{"formula": "HfCp(NMe2)3 adsorbed on dried amorphous SiO2, with strained, exposed Si and 1.4 free OH per nm²", "case": "adsorbed as the whole molecule, 0.69 per square nanometre", "xc": "r2SCAN+rVV10", "remark": "this method missed its lab check; partly dissociated, with a bond stretched by over 18%; one small patch, and a learned potential made the glass; the surface is metastable, as it has a lower form", "adsorption energy (negative if bound) [eV]": -3.56}
{"formula": "pristine molybdenum (110) substrate", "case": "surface Mo atom (bonded to H and 10 Mo; level with the adsorbate-free surface's top heavy atom; one of 3 alike) beside reacted trisilylamine (split into H7NSi3 (on Mo) and 2 × H (on Mo)), adsorbate coverage of 0.89 per nm²", "xc": "r2SCAN on r2SCAN+rVV10 geometries", "remark": "other products may be lower", "Bader charge of Mo (ground state) [e]": 0.07, "Bader charge of Mo (with the core hole, counting its charge) [e]": -0.36, "range of the initial-state Mo 3d5/2 shifts over the like atoms (highest less lowest) [eV]": 0.05}
{"formula": "Cu₄RbSe₃", "sg": "P4/mmm, No. 123", "case": "cell and coordinates from the r²SCAN meta-GGA", "xc": "r2SCAN meta-GGA", "mean Fermi velocity [×10⁵ m/s]": 3.32}
{"formula": "hcp Ru(11-20) roughened by 0.25 monolayer of its own atoms on random lattice sites", "case": "average of 2 samples, 80 Å² surface supercell", "xc": "r2SCAN + Boltzmann transport", "remark": "this method missed its lab check", "diffuseness 1 - p of electron scattering (share of drift momentum lost, 0 if specular)": 0.784, "added resistivity times thickness per surface of a thick film (averaged over current directions) [μΩ cm nm]": 6.04, "added resistivity times thickness per surface of a thick film (current along [0001]) [μΩ cm nm]": 3.23, "added resistivity times thickness per surface of a thick film (current along [1-100]) [μΩ cm nm]": 8.85}
{"formula": "iridium", "sg": "Fm3̄m, No. 225", "case": "stretched along [100], otherwise unconstrained", "xc": "r2SCAN meta-GGA", "remark": "past the first instability in r2SCAN", "volume change (at 12.5% tensile strain) [%]": 6.3, "volume change (at 15% tensile strain) [%]": 7.6, "volume change (at 17.5% tensile strain) [%]": 8.7, "volume change (at 20% tensile strain) [%]": 10.0, "volume change (at 22.5% tensile strain) [%]": 11.3, "volume change (at 25% tensile strain) [%]": 12.5}
{"formula": "Si(100)-(2×1) with two H per dimer, one on each dimer atom", "case": "inhibitor layer of acetylacetone (enol) (bound by Hacac + H* → C5H7O2* + H2), 1.18 nm² periodic slab model", "xc": "HSE06-D3(BJ)//r2SCAN+rVV10", "remark": "r2SCAN+rVV10 missed its lab check on layers' densities and losses; this layer may not form", "reaction energy per added molecule (from 0 to 0.8 per nm²) [eV]": -0.29, "reaction energy per added molecule (from 0.8 to 1.7 per nm²) [eV]": -0.22, "reaction energy per added molecule (from 1.7 to 2.5 per nm²) [eV]": -0.26, "reaction energy per added molecule (from 2.5 to 3.4 per nm²) [eV]": -0.21, "reaction energy per added molecule (from 3.4 to 4.2 per nm²) [eV]": 0.71}
{"formula": "Rh(cyclo[CH2CH2CHCHCH2CHCHCH]) adsorbed on Rh(111) precovered with 4.0 N per nm²", "case": "periodic surface cell of 1.01 square nanometres", "xc": "rev-vdW-DF2", "net Bader charge on the adsorbate [e]": 0.64, "work function change on adsorption [eV]": -1.69, "highest harmonic wavenumber of the adsorbate [cm-1]": 3058}
{"formula": "a-InGaZnO₄ (low density, 4.75 g/cc)", "case": "In atom (with a share of the trapped electrons; neighbours O at 2.10, 2.26, 2.31, 2.42 and 2.53 Å; nearest metal Zn at 2.70 Å; 2.94 Å from the defect) at interstitial H (charge -1; as a hydroxyl; nearest metals Zn at 2.5 Å, In at 2.9 Å, Ga at 3.3 Å, Ga at 3.4 Å and Zn at 3.6 Å)", "xc": "r2SCAN meta-GGA", "remark": "not checked against measurements; a learned potential made the glass; it may ionize in a larger cell; metals trap two of the electrons, and in HSE06 such forms are almost never as stable as charge +1; without the cell's charged background, about 0.2 eV higher per unit of positive charge; with the core hole its sign may differ", "initial-state In 1s binding-energy shift (relative to its element's mean in the defect-free film) [eV]": -0.05, "initial-state In 1s binding-energy shift (relative to the same atom without the defect) [eV]": -0.09}
{"formula": "AlCl3 adsorbed on fluorinated α-Al2O3(0001), with 5.1 terminal F and 5.1 bridging F per nm²", "case": "coverage 0.73 per nm², intact", "xc": "HSE06-D3//r2SCAN+rVV10", "remark": "not checked against measurements; counts from the monomer, though the vapour can be largely dimers", "adsorption energy (negative if bound) [eV]": -1.62}
{"formula": "gas-phase dissociative ionization e⁻ + ZrF4(NMe3) → ZrF3(NMe3)⁺ + F + 2 e⁻", "xc": "B2GP-PLYP-D3(BJ)//ωB97X-D3(BJ)", "remark": "not checked against measurements", "thermochemical threshold energy at 0 K [eV]": 12.26}
{"formula": "a 4-atom Pt cluster on bare ZrN(100)", "case": "lowest form found, unreacted with the surface", "xc": "DFT (PBEsol)", "remark": "the same calculation in r2SCAN+rVV10 missed its lab check; the program warned about an electronic state", "binding energy per atom against free atoms (positive if bound) [eV]": 5.76}
{"formula": "beta-gallium(III) oxide", "case": "oxygen self-interstitial next to the oxygen self-interstitial, charge 0, on the O site with 3 Ga at 1.84 to 1.94 Å, atom: O with 1 O at 1.47 Å and 1 Ga at 1.89 Å, part of the defect", "xc": "PBEsol ΔSCF on r2SCAN geometries", "remark": "such values missed their lab check", "core-level O 1s binding-energy shift (relative to the mean over O's sites in the perfect crystal) [eV]": 1.14}
{"formula": "stack of α-In2Se3-type In2S3 (fourfold side up), α-In2Se3-type In2S3 (fourfold side down) and α-In2Se3-type In2S3 (fourfold side up) (bottom to top) in AcBbA BcCaB CbAaC stacking", "case": "bottom-up stacking notation, uppercase anions", "xc": "DFT-LDA", "remark": "not checked against measurements", "lattice constant (fixed at the lone layer's) [Å]": 3.824, "electrostatic potential step (vacuum above minus below) [mV]": 1561.7, "out-of-plane 2D polarization (positive upward) [pC/m]": 13.828}
{"formula": "dissociation of adsorbed SiH₃ into adsorbed SiH₂ and H on W(110)", "xc": "harmonic transition-state theory on optB88-vdW//rev-vdW-DF2", "remark": "the same calculation in rev-vdW-DF2 missed its lab check on barriers", "log10 of the backward rate constant in s⁻¹ (300 °C, per site at unit coverages)": 9.2}
{"formula": "aqueous cleavage of the Si-C bond of Si(OH)3-C≡CH (a cluster model of a low-k film, as made or after a plasma) by F⁻", "case": "explicit solvation by 3 further H2O, 1 mol dm⁻³ etchant, by an associative mechanism", "xc": "ωB97M-V/SMD//B3LYP-D4", "remark": "this method missed its lab check; B3LYP-D4 and ωB97M-V disagree, so the saddle may be misplaced", "Gibbs energy barrier at 25 °C (largest rise from the reactants or any minimum reached first) [kJ/mol]": 47.2, "log10 of the Eyring rate per bond in s⁻¹ (25 °C, 1 mol/L of etchant)": 4.5, "log10 of the second-order Eyring rate constant per bond in L mol⁻¹ s⁻¹ (25 °C, dilute limit)": 4.5}
{"formula": "gaseous CrO2F", "case": "name: fluorodioxochromium", "xc": "ωB97M-V//ωB97X-D3(BJ)", "remark": "not checked against measurements; unsure, as CCSD(T) disagrees; the double hybrid and the other functionals disagree", "vertical ionization energy [eV]": 11.54, "adiabatic ionization energy [eV]": 11.20}
{"formula": "SnAuCu", "sg": "I4/mmm, No. 139", "case": "cell and coordinates from the r²SCAN meta-GGA", "xc": "HSE06 hybrid DFT", "ballistic conductance per area (across the (001) plane) [×10¹⁵ S/m²]": 0.527, "ballistic conductance per area (across the (100) plane) [×10¹⁵ S/m²]": 0.771, "ballistic conductance per area (across the (110) plane) [×10¹⁵ S/m²]": 0.745, "ballistic conductance per area (across the (101) plane) [×10¹⁵ S/m²]": 0.771, "ballistic conductance per area (across the (111) plane) [×10¹⁵ S/m²]": 0.747}
{"formula": "the gas-phase dissociative ionization e⁻ + BMe2(NMe2) → BMe2⁺ + NMe2 + 2 e⁻", "xc": "CCSD(T)//ωB97X-D3(BJ)", "remark": "not checked against measurements", "thermochemical threshold energy at 0 K [eV]": 11.40}
{"formula": "a-In–Ga–Zn–O with cation ratio In:Ga:Zn = 2:1:3", "case": "hydroxyl's O at interstitial H (charge -1; with two electrons trapped on metals)", "xc": "r2SCAN ΔSCF", "remark": "a learned potential made the glass; without the cell's charged background, about 0.2 eV higher per unit of positive charge; most sites may ionize in a larger cell; most sites include a lasting rearrangement of the glass; most sites are probably less stable than at charge +1", "core-level O 1s binding-energy shift (relative to its element's mean in the defect-free film, mean over 8 sites) [eV]": 0.82, "core-level O 1s binding-energy shift (relative to its element's mean in the defect-free film, lowest of 8 sites) [eV]": -0.05, "core-level O 1s binding-energy shift (relative to its element's mean in the defect-free film, highest of 8 sites) [eV]": 1.37}
{"formula": "reaction Si(OH)₂(g) + e⁻ → Si(OH)⁺(g) + OH⁻(g) + e⁻", "xc": "CCSD(T)//ωB97X-D3(BJ)", "remark": "not checked against measurements", "thermochemical threshold energy at 0 K [eV]": 10.23}
{"formula": "aqueous [Cu(NO3)(H2O)3]", "case": "tetrahedral, singlet, ligand bound by 1 O; ligand, in any protonation state: nitrate", "xc": "B3LYP-D4/C-PCM with no outer waters", "highest harmonic wavenumber [cm-1]": 3834}
{"formula": "gaseous FeBr2(CO)2", "case": "name: dibromodicarbonyliron", "xc": "ωB97X-D3(BJ)", "Fe-Br distance (center to ligand) [Å]": 2.321, "Fe-C distance (center to ligand) [Å]": 2.146, "Br-Fe-Br angle [degrees]": 142, "smallest Br-Fe-C angle [degrees]": 102, "largest Br-Fe-C angle [degrees]": 103, "C-Fe-C angle [degrees]": 100}
{"formula": "Sr₃Ti₂O₇:La,Na (RP structure, 1 La_Sr and 1 Na_Sr per 2 f.u.)", "case": "most stable of the configurations tested, unstressed, P1 space group", "xc": "HSE06 on r2SCAN+rVV10 geometries", "remark": "not checked against measurements", "calculated band gap [eV]": 3.66}
{"formula": "amorphous HfO₂ surface with an OH density of 6.7 nm⁻²", "case": "reaction O-H* + HfCpCl3 → O-HfCl3* + CpH (HfCpCl3 = trichloro(cyclopentadienyl)hafnium) at a full inhibitor layer of bis(dimethylamino)dimethylsilane (bound by SiMe2(NMe2)2 + H* → SiC4H12N* + C2H7N; 1.7 per nm²), in-plane cell area 1.19 nm², pressure of the gas 10 Pa", "xc": "transition-state theory on ωB97M-V//r2SCAN+rVV10", "remark": "not checked against measurements; one patch of a glass that a learned potential made; with estimated vibrations", "log10 of the net rate per site in s⁻¹, ignoring competing reactions (150 °C)": -9.3, "log10 of the net rate per site in s⁻¹, ignoring competing reactions (250 °C)": -7.9, "log10 of the net rate per site in s⁻¹, ignoring competing reactions (350 °C)": -6.9}
{"formula": "clean (111) surface of copper", "case": "reaction RuO4 → RuO3* + O* at a full inhibitor layer of 1,2,4-triazole (bound by triazole → C2H2N3* + ½ H2; 5.4 per nm²), 1.48 nm² periodic slab model", "xc": "optB88-vdW//r2SCAN+rVV10", "remark": "not checked against measurements; the inhibitors move aside, over an unknown barrier", "reaction energy (from the separated reactants to the adsorbed products) [eV]": -0.79}
{"formula": "otherwise clean Si(001)-2×1 with one P atom occupying the closest equivalent top site that is not bonded to the site", "case": "reaction SiH2Cl* → SiHCl* + H* (decomposition of an adsorbed fragment; the group's H moves to a surface Si atom that is three or more bonds from its site, and its Si atom bonds to a surface Si atom that is two bonds from its site) at the two atoms of one dimer (Si-SiH2Cl and Si-Cl), 2.36 nm² simulation cell", "xc": "r2SCAN+rVV10", "remark": "a bare dimer is flat rather than buckled in some state", "zero-point correction to the reaction energy [eV]": 0.01}
{"formula": "nitrogen–iridium neutral-atom pair in isolation", "case": "lowest electronic state found, relative to the separated-atom limit", "xc": "scalar-relativistic PBE0", "remark": "not checked against measurements; lacks spin-orbit coupling, which matters here", "interaction energy (0.8 Å apart) [eV]": 134.3, "interaction energy (0.9 Å apart) [eV]": 73.13, "interaction energy (1 Å apart) [eV]": 38.37, "interaction energy (1.1 Å apart) [eV]": 18.19, "interaction energy (1.2 Å apart) [eV]": 6.447, "interaction energy (1.3 Å apart) [eV]": -0.172}
{"formula": "isolated gallium atom on a free-standing hexagonal BN monolayer with a single boron vacancy", "case": "as adsorbed", "xc": "r2SCAN+rVV10", "Bader charge of Ga [e]": 1.66, "Hirshfeld moment of Ga [μB]": 0.00, "net spin moment [μB]": 0, "shortest Ga-N distance [Å]": 1.77}
{"formula": "single indium solute atom on a substitutional site 2.3 Å below the (111) surface of palladium", "xc": "rev-vdW-DF2", "remark": "this method missed its lab check on pure metals", "substitution energy (In taken from gaseous InH3 minus 3/2 H2, Pd returned to solid Pd) [eV]": -4.19, "segregation energy (from the like site 4.5 Å deep, negative if this site is favored) [eV]": -0.16}
{"formula": "amorphous In-Zn oxide (In:Zn = 2:1)", "case": "O atom (bonded to 3 In; 3.36 Å from the defect) at interstitial H (charge -1; as H on metal; nearest metals Zn at 1.6 Å, In at 2.1 Å, In at 3.1 Å, In at 3.6 Å and Zn at 3.6 Å)", "xc": "HSE06 on r2SCAN geometries", "remark": "such values missed their lab check; a learned potential made the glass; usually not the lowest form at this charge", "quadrupole coupling C_Q of ¹⁷O [MHz]": 5.29}
{"formula": "unsupported 3-cation-layer slab model of the rutile (P42/mnm) TiO₂ (101) surface", "case": "bare surfaces", "xc": "one-shot HSE06 on r2SCAN+rVV10 orbitals and geometries", "remark": "not checked against measurements; one-shot gaps come out too wide in this compound; the k-mesh can miss a band edge", "electron affinity (mean of both faces) [eV]": 3.56, "calculated band gap (counting any surface states) [eV]": 3.93}
{"formula": "bare C54 TiSi₂(001) surface", "case": "reaction Hf(OtBu)4 → C16H35HfO4* + H* (by C-H scission; Hf(OtBu)4 = tetrakis(tert-butoxo)hafnium), in-plane cell area 1.57 nm², pressure of the gas 10 Pa", "xc": "transition-state theory on optB88-vdW//r2SCAN+rVV10", "remark": "r2SCAN+rVV10 missed its lab check on sticking probabilities; assumes that the H is carried off; the slab has a lower form; with estimated vibrations", "log10 of the net rate per site in s⁻¹, ignoring competing reactions (150 °C)": 3.2, "log10 of the net rate per site in s⁻¹, ignoring competing reactions (250 °C)": 4.0, "log10 of the net rate per site in s⁻¹, ignoring competing reactions (350 °C)": 4.0, "log10 of the net rate per site in s⁻¹, ignoring competing reactions (450 °C)": 4.0}